- Ru(Me-amd)(CO)2 adsorbed on Ru(10-15) precovered with 17.7 Si per nm², 1.69 nm² cell, Me-amd: N,N'-dimethylacetamidinate: rev-vdW-DF2 (remark: the surface itself rearranges; the layer rearranges into a lower form than its reference; the layer is metastable) shortest adsorbate-to-substrate Ru–Si bond distance 2.37 Å, shortest bond from adsorbate Ru to surface Ru 3.03 Å, shortest adsorbate-to-substrate N–Si bond distance 1.81 Å, Ru–N bond length in the adsorbate 2.18 Å, length of the longest C-N bond within the adsorbed species 1.47 Å, intramolecular C–C bond length of the adsorbed species 1.51 Å